{"formula": "amorphous Si0.8La0.15Zr0.05OxNy (N/(N+O) = 0.35)", "xc": "r²SCAN+rVV10", "remark": "a learned potential made the glass", "average La Born effective charge Z* [e]": 3.95, "average N Born effective charge Z* [e]": -2.32, "average O Born effective charge Z* [e]": -1.96, "average Si Born effective charge Z* [e]": 3.24, "average Zr Born effective charge Z* [e]": 4.52}
{"formula": "amorphous Zr0.56Hf0.37La0.07OxNy (N/(N+O) = 0.35)", "xc": "r²SCAN+rVV10", "remark": "a learned potential made the glass", "average Hf Born effective charge Z* [e]": 4.88, "average La Born effective charge Z* [e]": 4.39, "average N Born effective charge Z* [e]": -3.33, "average O Born effective charge Z* [e]": -2.72, "average Zr Born effective charge Z* [e]": 5.01}
{"formula": "amorphous Si50La21B19P10 oxide", "xc": "r²SCAN+rVV10", "remark": "a learned potential made the glass", "average B Born effective charge Z* [e]": 2.22, "average La Born effective charge Z* [e]": 3.88, "average O Born effective charge Z* [e]": -1.73, "average P Born effective charge Z* [e]": 3.52, "average Si Born effective charge Z* [e]": 3.25}
{"formula": "amorphous As39S35Ge26", "xc": "r²SCAN+rVV10", "remark": "a learned potential made the glass", "average As Born effective charge Z* [e]": 0.08, "average Ge Born effective charge Z* [e]": 2.28, "average S Born effective charge Z* [e]": -1.81}
{"formula": "amorphous In2O3-Al2O3-SnO2 (16.5 mol% SnO2 and 10.1 mol% Al2O3, balance In2O3)", "xc": "r²SCAN+rVV10", "remark": "a learned potential made the glass", "average Al Born effective charge Z* [e]": 2.85, "average In Born effective charge Z* [e]": 3.25, "average O Born effective charge Z* [e]": -2.12, "average Sn Born effective charge Z* [e]": 3.99}
{"formula": "amorphous Se78Ge14As8", "xc": "r²SCAN+rVV10", "remark": "a learned potential made the glass", "average As Born effective charge Z* [e]": 1.60, "average Ge Born effective charge Z* [e]": 2.29, "average Se Born effective charge Z* [e]": -0.58}
{"formula": "amorphous Sn75Zn14In11 oxide", "xc": "r²SCAN+rVV10", "remark": "a learned potential made the glass", "average In Born effective charge Z* [e]": 3.37, "average O Born effective charge Z* [e]": -2.09, "average Sn Born effective charge Z* [e]": 4.11, "average Zn Born effective charge Z* [e]": 2.25}
{"formula": "amorphous Y2O3/P2O5-doped SiO2 (13.9 mol% Y2O3 and 6.6 mol% P2O5)", "xc": "r²SCAN+rVV10", "remark": "a learned potential made the glass", "average O Born effective charge Z* [e]": -1.73, "average P Born effective charge Z* [e]": 3.55, "average Si Born effective charge Z* [e]": 3.26, "average Y Born effective charge Z* [e]": 3.56}
{"formula": "amorphous Y2O3-ZrO2-Lu2O3-TiO2 (37.2 mol% Y2O3, 11.7 mol% TiO2 and 8.8 mol% Lu2O3, balance ZrO2)", "xc": "r²SCAN+rVV10", "remark": "a learned potential made the glass", "average Lu Born effective charge Z* [e]": 3.67, "average O Born effective charge Z* [e]": -2.47, "average Ti Born effective charge Z* [e]": 4.47, "average Y Born effective charge Z* [e]": 3.83, "average Zr Born effective charge Z* [e]": 4.91}
{"formula": "amorphous HfO2-TiO2-SiO2-Al2O3 (25.9 mol% TiO2, 20.5 mol% SiO2 and 8.1 mol% Al2O3, balance HfO2)", "xc": "r²SCAN+rVV10", "remark": "a learned potential made the glass", "average Al Born effective charge Z* [e]": 3.01, "average Hf Born effective charge Z* [e]": 4.93, "average O Born effective charge Z* [e]": -2.24, "average Si Born effective charge Z* [e]": 3.66, "average Ti Born effective charge Z* [e]": 4.49}
{"formula": "amorphous Al2O3-TiO2 (43.9 mol% Al2O3, balance TiO2)", "xc": "r²SCAN+rVV10", "remark": "a learned potential made the glass", "average Al Born effective charge Z* [e]": 3.08, "average O Born effective charge Z* [e]": -2.17, "average Ti Born effective charge Z* [e]": 4.62}
{"formula": "amorphous B2O3-SiO2-MgO (29.2 mol% SiO2 and 24.8 mol% MgO, balance B2O3)", "xc": "r²SCAN+rVV10", "remark": "a learned potential made the glass", "average B Born effective charge Z* [e]": 2.21, "average Mg Born effective charge Z* [e]": 2.02, "average O Born effective charge Z* [e]": -1.57, "average Si Born effective charge Z* [e]": 3.20}
{"formula": "amorphous Se62As38", "xc": "r²SCAN+rVV10", "remark": "a learned potential made the glass", "average As Born effective charge Z* [e]": 1.78, "average Se Born effective charge Z* [e]": -1.09}
{"formula": "amorphous Hf53Ti19Ta18Zr10 oxide", "xc": "r²SCAN+rVV10", "remark": "a learned potential made the glass", "average Hf Born effective charge Z* [e]": 5.18, "average O Born effective charge Z* [e]": -2.51, "average Ta Born effective charge Z* [e]": 5.89, "average Ti Born effective charge Z* [e]": 4.93, "average Zr Born effective charge Z* [e]": 5.19}
{"formula": "amorphous Si84Al10B6 oxide", "xc": "r²SCAN+rVV10", "remark": "a learned potential made the glass", "average Al Born effective charge Z* [e]": 2.62, "average B Born effective charge Z* [e]": 2.17, "average O Born effective charge Z* [e]": -1.61, "average Si Born effective charge Z* [e]": 3.22}
{"formula": "amorphous SnO2-MgO-ZnO-WO3 (23 mol% MgO, 16 mol% ZnO and 5 mol% WO3, balance SnO2)", "xc": "r²SCAN+rVV10", "remark": "a learned potential made the glass", "average Mg Born effective charge Z* [e]": 2.18, "average O Born effective charge Z* [e]": -2.02, "average Sn Born effective charge Z* [e]": 3.99, "average W Born effective charge Z* [e]": 5.57, "average Zn Born effective charge Z* [e]": 2.17}
{"formula": "amorphous In42Sn27Ge18Si13 oxide", "xc": "r²SCAN+rVV10", "remark": "a learned potential made the glass", "average Ge Born effective charge Z* [e]": 3.50, "average In Born effective charge Z* [e]": 3.34, "average O Born effective charge Z* [e]": -1.99, "average Si Born effective charge Z* [e]": 3.37, "average Sn Born effective charge Z* [e]": 4.01}
{"formula": "amorphous Ge8Se92", "xc": "r²SCAN+rVV10", "remark": "a learned potential made the glass", "average Ge Born effective charge Z* [e]": 2.40, "average Se Born effective charge Z* [e]": -0.21}
{"formula": "amorphous Sn72Si28 oxide", "xc": "r²SCAN+rVV10", "remark": "a learned potential made the glass", "average O Born effective charge Z* [e]": -1.90, "average Si Born effective charge Z* [e]": 3.41, "average Sn Born effective charge Z* [e]": 3.96}
{"formula": "amorphous As48In17Se35", "xc": "r²SCAN+rVV10", "remark": "a learned potential made the glass", "average As Born effective charge Z* [e]": 0.30, "average In Born effective charge Z* [e]": 3.22, "average Se Born effective charge Z* [e]": -1.98}
{"formula": "amorphous Si0.53Mg0.47OxNy (N/(N+O) = 0.43)", "xc": "r²SCAN+rVV10", "remark": "a learned potential made the glass", "average Mg Born effective charge Z* [e]": 2.04, "average N Born effective charge Z* [e]": -2.22, "average O Born effective charge Z* [e]": -1.90, "average Si Born effective charge Z* [e]": 3.03}
{"formula": "amorphous SiO2-B2O3-Al2O3 (13.8 mol% B2O3 and 11.2 mol% Al2O3, balance SiO2)", "xc": "r²SCAN+rVV10", "remark": "a learned potential made the glass; the cells have voids", "average Al Born effective charge Z* [e]": 2.65, "average B Born effective charge Z* [e]": 2.17, "average O Born effective charge Z* [e]": -1.60, "average Si Born effective charge Z* [e]": 3.18}
{"formula": "amorphous SnO2-Ga2O3-In2O3-ZnO (14.1 mol% Ga2O3, 11 mol% ZnO and 8.6 mol% In2O3, balance SnO2)", "xc": "r²SCAN+rVV10", "remark": "a learned potential made the glass", "average Ga Born effective charge Z* [e]": 3.12, "average In Born effective charge Z* [e]": 3.35, "average O Born effective charge Z* [e]": -2.08, "average Sn Born effective charge Z* [e]": 4.05, "average Zn Born effective charge Z* [e]": 2.23}
{"formula": "amorphous Si56La35Sr9 oxide", "xc": "r²SCAN+rVV10", "remark": "a learned potential made the glass", "average La Born effective charge Z* [e]": 4.00, "average O Born effective charge Z* [e]": -1.95, "average Si Born effective charge Z* [e]": 3.16, "average Sr Born effective charge Z* [e]": 2.53}